trigonal ordered PtSe₁.₆Te₀.₄ (No. 164), S substituting for Se (SSe) (site 3 of 4), 1/24 substitution | HSEsol | density of states within about 0.4 eV of the Fermi level: 0.213 states/eV per atom
tetragonal CuHfP₂ (No. 129) | r2SCAN meta-GGA | density of states within about 0.4 eV of the Fermi level: 0.255 states/eV per atom
TaIr4Al5 (P4/mmm), Zr substituting for Ta, 1 in 4 | HSE06 hybrid DFT | density of states within about 0.4 eV of the Fermi level: 0.169 states/eV per atom
tetragonal ordered Ta₀.₃₇₅Nb₀.₆₂₅ (No. 123), neutral Nb monovacancy (VNb) (site 2 of 3), calculated in a cell of 32 atoms | r²SCAN+SOC | density of states within about 0.4 eV of the Fermi level: 1.309 states/eV per atom
monoclinic Al₅Ni₂Zr (No. 12), Sc substituting for Zr (ScZr), 1/4 substitution | vdW-DF | density of states within about 0.4 eV of the Fermi level: 0.332 states/eV per atom
monoclinic Co₃IrNi₄ (No. 12), neutral antisite Co on the Ir sublattice (CoIr), calculated in a cell of 32 atoms | optPBE-vdW | density of states within about 0.4 eV of the Fermi level: 1.271 states/eV per atom | spin polarisation near the Fermi level: -53.11 % | net spin moment of the cell: 32.32 μB | largest spin moment on one atom: 1.674 μB
cubic Bi₃Mg₄ (No. 220), neutral C in an interstitial position (Cᵢ), calculated in a cell of 28 atoms | r2SCAN meta-GGA | density of states within about 0.4 eV of the Fermi level: 0.231 states/eV per atom
tetragonal AlMg₃Sc₄ (No. 123), neutral antisite Sc on the Al sublattice (ScAl), calculated in a cell of 32 atoms | DFT (PBEsol) | density of states within about 0.4 eV of the Fermi level: 1.102 states/eV per atom